compound, symmetry, functional, calculated electronic band gap [eV]
sodium iodate, "R3m, #160", r2SCAN+rVV10, 2.47